## tetragonal Al3P2As in No. 119
MACE-MPA-0+D3(BJ) (machine-learned potential) results
bulk elastic modulus: 99 GPa

## orthorhombic BaTiO3 (barium titanate) in No. 38, -3% biaxial strain in the (001) plane, other dimensions held
PET-OMAD-S (machine-learned potential) results
energy relative to the unstrained structure: 28.49 meV/atom
average in-plane stress (tensile positive): -12.95 GPa

## NaNiGeO4 in P212121
PBE+U results
magnetic moment: 0.00 Bohr magnetons per atom

## Ti2TaNbW4 in P2/m, -0.75% uniaxial strain along [100]
GGA-PBEsol results
electronic density of states near the Fermi level (within about 0.2 eV): 1.163 states/eV per atom
energy relative to the unstrained structure: 0.722 meV/atom
applied uniaxial stress (σ > 0 for tension): -1.565 GPa